We ran RPBE on the exchange of a host Ti atom with a neighboring Ti vacancy in tetragonal TiAl (P4/mmm) (jump distance 2.81 Å, fractional displacement (1, 0, 0)) (remark: not checked against measurements; not relaxed in its magnetic state) and found that its saddle-point energy relative to the initial state is 1.04 eV. We ran r²SCAN on the impurity-diffusion jump of one silver atom into a neighboring aluminum vacancy in cubic Al (Fm-3m) (jump distance 2.83 Å, fractional displacement (0, 0.5, 0.5)) (remark: not checked against measurements) and found that its saddle-point energy relative to the initial state is 0.52 eV.